* RbHg$_3$F$_7$ in C2/m, No. 12: r2SCAN meta-GGA energy above the hull (EAH) 33 meV per atom, cohesive energy 2.59 eV/atom, mass per unit volume 7.56 g/cm3, ΔH$_f$ (incl. SOC) -1.819 eV/atom
* C$_{10}$H$_8$BiCl$_3$N$_2$ in P$\bar{1}$, No. 2: r2SCAN+rVV10 energy above the hull (EAH) 218 meV per atom, cohesive energy 4.86 eV/atom, mass per unit volume 2.51 g/cm3, ΔH$_f$ (incl. SOC) -0.186 eV/atom